DFT results

the layered Ruddlesden-Popper perovskite Ca5Ti4O13 (stress-free) was studied in HSE06 on r2SCAN+rVV10 geometries (remark: not checked against measurements), where its energy relative to 4 perovskite CaTiO3 + 1 rock-salt CaO equals 58.5 meV per formula unit.